Computed values

hybrid DFT (HSE06) gives the (100) face of ZrNbSn (I4/mmm) (8.0 Å thin film) a theoretical band gap of 0.0 eV.
HSE12s gives the (10-10) face of Y6PdBi2 (P-62m) (14.5 Å thin film) a theoretical band gap of 0.0 eV.